Calculated properties

With r2SCAN+D4, we obtain for As₂Se (space group P3̄m1, No. 164) a B_0 of 37 GPa.
Calculations on FeCa₁₆Si₇O₃₂ (space group P1, No. 1) with r2SCAN yield a B_0 of 108 GPa.
Calculations on orthorhombic perovskite CoTbO₃ with r2SCAN yield a B_0 of 221 GPa.
With r2SCAN, we obtain for Ti₄CeN₆ (space group Cmcm, No. 63) a B_0 of 243 GPa.
Calculations on double perovskite BiYBa₂O₆ with r2SCAN+rVV10 yield a B_0 of 133 GPa.
Calculations on Fe₆DyGe₆ (space group Cmcm, No. 63) with r2SCAN yield a B_0 of 130 GPa.
Calculations on GaSb (space group P4/nmm, No. 129) with r2SCAN+rVV10 yield a B_0 of 32 GPa. In the lab, GaSb (F-43m) shows a bulk modulus of 56.14 GPa (298 K, isothermal).
Calculations on VCdLiO₄ (space group Cmcm, No. 63) with r2SCAN yield a B_0 of 97 GPa.